First-principles data

Sr2Y2Sn2S (space group I4/mmm) / r2SCAN / Sr 4d contribution to N(EF) in states per eV per Sr atom 0.059 / Y 4d contribution to N(EF) in states per eV per Y atom 0.17 / Sn 5s contribution to N(EF) in states per eV per Sn atom 0.012 / Sn 5p contribution to N(EF) in states per eV per Sn atom 0.32 / S 3p contribution to N(EF) in states per eV per S atom 0.042